First-principles data

Calculations on Ag3AuGa in Pnma with r²SCAN yield a ρ_calc of 11.47 g/cm³, a signed distance to the hull of all other phases (positive above) of 53 meV per atom, an E_coh of 3.01 eV per atom and a DOS at the Fermi level of 0.26 per eV per atom.
Calculations on the (021) surface of Fe7Ba7F34 in C2/m with r²SCAN yield a surface energy γ of 0.55 J/m².
With HSEsol, we obtain for Al8Ga8Ag16OSe31 in P1 a formation energy per atom of -0.68 eV per atom.
Calculations on the (0001) surface of Bi3CuLa5 in P63/mcm with PBEsol yield a surface energy γ of 0.87 J/m².
Calculations on In2Ag2Se3S in C2 with an optimally tuned hybrid with spin-orbit coupling yield a calculated bandgap of 1.43 eV.
Calculations on CaHfB2O6 in R-3 with HSE06 yield a calculated lowest direct bandgap of 7.00 eV and a calculated fundamental gap including spin–orbit effects of 6.99 eV.
With r²SCAN+rVV10, we obtain for Hg2CuBS4 in I-4 a degree of elongation of the equilibrium particle shape of 1, a Wulff shape flatness of 1.16, a surface area fraction of the dominant form on the equilibrium crystal shape of 70 %, a weighted surface energy γ̄ (Wulff shape) of 0.48 J/m², a formation energy ΔE_f for a 5 nm crystallite of -0.250 eV per atom and an equilibrium crystal shape (ECS) sphericity Ψ of 0.91.
Calculations on Cd2Ge2SbP3 in C2 (compare: mixture) with PBEsol against the same mixture relaxed again yield a PBEsol energy relative to the mixture of competing phases of 44 meV per atom.
Calculations on the (10-12) surface of ZnMgY in P-62m with r²SCAN yield a surface energy γ of 1.23 J/m².
Calculations on Pd on Al's site in Ag2Al2SeS3 in C2 with r²SCAN, against HSE06's band edges yield a position of the defect's donor level below E_CBM of 2.28 eV, an acceptor energy level E_A measured from the top of the valence band of 1.37 eV and a depth of the deepest CTL from the closest band edge of 1.37 eV.
With r²SCAN, we obtain for Co2MgB2 in I4/mmm (non-spin-polarized) a ρ_calc of 5.65 g/cm³, an E_coh of 4.94 eV per atom and a DOS at the Fermi level of 0.212 per eV per atom.
With HSE06+D3, we obtain for SnIn2CdAs4 in I-42m a formation energy per atom of -0.21 eV per atom.
Calculations on a Br interstitial defect (Br_i) in SnIn4Se4 in Pa-3 with a hydrogen-like model (on r²SCAN's band mass) (remark: a hydrogen-like estimate) yield a position of the defect's donor level below E_CBM of 0.01 eV and a depth of the deepest CTL from the closest band edge of 0.01 eV.
With r²SCAN, we obtain for Zr6ZnN4 in Cmcm a γ (most stable face and termination, N-rich limit) of 1.65 J/m² and a Φ (lowest-energy face, lowest-energy termination, N-rich limit) of 3.19 eV.
With r²SCAN, we obtain for the (131) surface of TiGeSi in Cmcm a work function φ of 4.45 eV.
Calculations on MgZn3O4 in Cm (gap: HSE06, wavelength: 589, thickness: 500) with an independent-particle absorption spectrum (r²SCAN, shifted to HSE06's gap) yield a calculated blueshift of the optical absorption onset from the electronic band gap of 0.03 eV, a refractive index n (λ = 589 nm) of 1.90 and a 589 nm birefringence of 0.011.